Q: What does r2SCAN+rVV10 give for Pm-3m ScAl3(100) on P21/m HfSe3(001) (remark: this method failed a lab check: work of separation)?
A: The work of separation is 1.14 J/m².

Q: What does r2SCAN+rVV10 give for Fm-3m Cu(111) on P63/mmc Hf(0001), fit 4?
A: The work of separation is 4.00 J/m², the shortest distance across is 2.58 Å and the contact potential is 0.460 eV.

Q: What does r2SCAN+rVV10 give for R-3m RbLuS2(0001) on Cc Cu2SiSe3(010)?
A: The work of separation is 0.483 J/m², the shortest distance across is 3.29 Å and the interface dipole is -3.50 eV.

Task: estimate the r2SCAN+rVV10 result for an AgMg (110) coating on Ga-terminated Ti$_{2}$GaC (0001) (211 MAX type).
Answer: work of separation 2.23 J/m², work of adhesion (at most twice the metal's surface energy) 2.18 J/m², contact angle 0 degrees and spacing 2.20 Å